Simulation summary

crystal	symmetry	case	theory	remark	result
ordered SnSe0.5S0.5	Pmn21, orthorhombic	electrons in the conduction band	r²SCAN with spin–orbit coupling	The undoped crystal's own electrons and holes change the coefficient by 10 μV/K or more up to 10¹⁸ per cm³ at 900 K, and the second set's often at heavier doping and lower temperature too. Those values hang on the gap, and on giving electrons and holes the same relaxation time. r2SCAN usually makes a gap too narrow. HSE06 gives these bands a gap of 1.01 eV	Seebeck coefficient at 900 K (doping 1e+18 per cm³) -504 μV/K; Seebeck coefficient at 900 K (doping 1e+19 per cm³) -401 μV/K; Seebeck coefficient at 900 K (doping 1e+20 per cm³) -233 μV/K; Seebeck coefficient at 900 K (doping 1e+21 per cm³) -108 μV/K
C4H12CaO10	P-1, triclinic	p-type conduction	r²SCAN with spin–orbit coupling	The holes are so heavy that they may hop rather than move in bands, which the calculation assumes	Seebeck coefficient at 900 K (doping 1e+18 per cm³) 756 μV/K; Seebeck coefficient at 900 K (doping 1e+19 per cm³) 557 μV/K; Seebeck coefficient at 900 K (doping 1e+20 per cm³) 358 μV/K; Seebeck coefficient at 900 K (doping 1e+21 per cm³) 154 μV/K
defect chalcopyrite HgAl2S4	-	electrons in the conduction band	r²SCAN with spin–orbit coupling	-	Seebeck coefficient at 900 K (doping 1e+18 per cm³) -489 μV/K; Seebeck coefficient at 900 K (doping 1e+19 per cm³) -295 μV/K; Seebeck coefficient at 900 K (doping 1e+20 per cm³) -134 μV/K
Sr2Nb2O7	Cmc21, orthorhombic	electrons in the conduction band	HSE06 with spin–orbit coupling	-	Seebeck coefficient at 900 K (doping 1e+18 per cm³) -697 μV/K; Seebeck coefficient at 900 K (doping 1e+19 per cm³) -499 μV/K; Seebeck coefficient at 900 K (doping 1e+20 per cm³) -305 μV/K; Seebeck coefficient at 900 K (doping 1e+21 per cm³) -137 μV/K
Nb2O3	C2/c, monoclinic	electrons in the conduction band	HSE06 with spin–orbit coupling	-	Seebeck coefficient at 900 K (doping 1e+18 per cm³) -6 μV/K; Seebeck coefficient at 900 K (doping 1e+19 per cm³) -6 μV/K; Seebeck coefficient at 900 K (doping 1e+20 per cm³) -6 μV/K; Seebeck coefficient at 900 K (doping 1e+21 per cm³) -14 μV/K
fergusonite YNbO4	-	electrons in the conduction band	HSE06 with spin–orbit coupling	-	Seebeck coefficient at 900 K (doping 1e+18 per cm³) -800 μV/K; Seebeck coefficient at 900 K (doping 1e+19 per cm³) -602 μV/K; Seebeck coefficient at 900 K (doping 1e+20 per cm³) -404 μV/K; Seebeck coefficient at 900 K (doping 1e+21 per cm³) -210 μV/K
Bi2O3	Pbcn	holes	HSE06 with spin–orbit coupling	-	Seebeck coefficient at 900 K (doping 1e+18 per cm³) 750 μV/K; Seebeck coefficient at 900 K (doping 1e+19 per cm³) 552 μV/K; Seebeck coefficient at 900 K (doping 1e+20 per cm³) 354 μV/K; Seebeck coefficient at 900 K (doping 1e+21 per cm³) 161 μV/K
Sr2HfSnO6	P21/c, monoclinic	p-type conduction	r²SCAN with spin–orbit coupling	-	Seebeck coefficient at 900 K (doping 1e+18 per cm³) 879 μV/K; Seebeck coefficient at 900 K (doping 1e+19 per cm³) 681 μV/K; Seebeck coefficient at 900 K (doping 1e+20 per cm³) 483 μV/K; Seebeck coefficient at 900 K (doping 1e+21 per cm³) 286 μV/K
cubic ThP2O7	-	electrons in the conduction band	r²SCAN with spin–orbit coupling	The electrons are so heavy that they may hop rather than move in bands, which the calculation assumes	Seebeck coefficient at 900 K (doping 1e+18 per cm³) -1007 μV/K; Seebeck coefficient at 900 K (doping 1e+19 per cm³) -810 μV/K; Seebeck coefficient at 900 K (doping 1e+20 per cm³) -612 μV/K; Seebeck coefficient at 900 K (doping 1e+21 per cm³) -420 μV/K
lautite (CuAsS)	-	electrons in the conduction band	HSE06 with spin–orbit coupling	-	Seebeck coefficient at 900 K (doping 1e+18 per cm³) -188 μV/K; Seebeck coefficient at 900 K (doping 1e+19 per cm³) -408 μV/K; Seebeck coefficient at 900 K (doping 1e+20 per cm³) -264 μV/K; Seebeck coefficient at 900 K (doping 1e+21 per cm³) -92 μV/K
AgCuS	Pnma, orthorhombic	p-type conduction	r²SCAN with spin–orbit coupling	The undoped crystal's own electrons and holes change the coefficient by 10 μV/K or more up to 10¹⁸ per cm³ at 600 K and up to 10¹⁹ at 900 K, and the second set's often at heavier doping and lower temperature too. Those values, of which some even have their sign reversed, hang on the gap, and on giving electrons and holes the same relaxation time. r2SCAN usually makes a gap too narrow. HSE06 gives these bands a gap of 1.23 eV	Seebeck coefficient at 900 K (doping 1e+18 per cm³) -11 μV/K; Seebeck coefficient at 900 K (doping 1e+19 per cm³) 342 μV/K; Seebeck coefficient at 900 K (doping 1e+20 per cm³) 320 μV/K; Seebeck coefficient at 900 K (doping 1e+21 per cm³) 155 μV/K
BaAs2O6	P-31m	holes	r²SCAN with spin–orbit coupling	-	Seebeck coefficient at 900 K (doping 1e+18 per cm³) 882 μV/K; Seebeck coefficient at 900 K (doping 1e+19 per cm³) 684 μV/K; Seebeck coefficient at 900 K (doping 1e+20 per cm³) 485 μV/K; Seebeck coefficient at 900 K (doping 1e+21 per cm³) 287 μV/K